DFT results

Crystal & Symmetry & Case & Method & Result \\
\hline
Y2Co3RuGe4 & P-4m2 & - & GGA-PBEsol & volume per atom 15.8 Å3/atom \\
Ca3MgN & Pm-3m & - & PET-MAD-S 1.6 (machine-learned potential) & shear modulus (VRH average) 26.72 GPa; E_Hill 65.46 GPa; C11 73.18 GPa; C12 22.90 GPa; C44 27.83 GPa; Poisson's ratio from the Hill-averaged bulk and shear moduli 0.225 \\
HfTiSeTe3 & Pm & - & r²SCAN+D3(BJ) & volume per atom 27.7 Å3/atom \\
Mg4S2SeTe & P-4m2 & - & PET-OMat-S (machine-learned potential) & shear modulus (VRH average) 14.40 GPa; E_Hill 39.06 GPa; C11 70.69 GPa; C12 26.15 GPa; C13 39.98 GPa; C33 53.65 GPa \\
antiperovskite AlY3C & - & - & N12 & theoretical VBM–CBM gap 0.00 eV \\
Mo3Mg & Pm-3n & - & GGA-PBEsol & volume per atom 15.5 Å3/atom \\
Cu2AlGaTe4 & I-4 & 1 + 1 superlattice & PET-MAD-S 1.6 (machine-learned potential) & elastic Debye temperature θD 225.8 K \\
MgLa2C2 & I4/mmm & - & GGA-PBEsol & ΔEf 0.15 eV/atom \\
Zr4Co4NiPd & Pmmn & (2,2) superlattice & r²SCAN & volume per atom 15.4 Å3/atom \\
BaSrIn2Sn2H2 & Pc & (2,2) superlattice & SevenNet-l3i5 (machine-learned potential) & bulk modulus K 32 GPa \\
HfNbS2Te2 & P3m1 & - & r²SCAN+rVV10 & DOS near EF (about ±0.4 eV) 0.465 states/eV per atom; shear modulus (VRH average) 23.46 GPa; E_Hill 57.18 GPa; C11 108.5 GPa; C12 22.33 GPa; C13 10.12 GPa \\
Co4NiPt & Pmn21 & 2 + 2 superlattice & SevenNet-0 (machine-learned potential) & elastic Debye temperature θD 322.4 K \\
ordered Si0.5Ge0.5S2 & I-4 & (1,1) superlattice & WC & ΔEf -0.50 eV/atom \\
ZnCdC2N4 & P-3m1 & 3 + 3 superlattice & HSE03 & median optical transition energy 8.109 eV \\
KInO2 & P63/mmc & - & MGGAC & median optical transition energy 9.579 eV \\
W2CoIr & Pmma & (1,1) superlattice & LAK & DOS near EF (about ±0.4 eV) 0.745 states/eV per atom \\